Calculated properties

AlPtCa (10-10) in #189, 5.9 Å thick film by MS1 -> calculated band gap 0.00 eV
Ga6As3P2Sb in #8 by HSE06 -> energy of formation -0.27 eV/atom